Computed values

hydroxylated tetragonal SrTiO₃(001) (SrO termination, reconstructed) with Sr-Sr bridging OH and lattice OH, after replacing 6.6 OH per nm² with Br, 1.21 nm² surface cell / r²SCAN+rVV10 (remark: a rebuilt layer, which a real surface needn't reach; from a provisional projection) / bond-averaged Br-Sr ICOHP for added Br atoms with Sr coordination number 2 -1.27 eV / mean ICOBI per Br–Sr bond, added Br with 2 Sr neighbours 0.21